Computed values

With PBEsol, we obtain for monoclinic HgSb<sub>2</sub>S<sub>2</sub>Cl<sub>2</sub> (C2/m, #12) (remark: without LO-TO splitting) an ω<sub>max</sub>(Γ) of 292 cm⁻¹.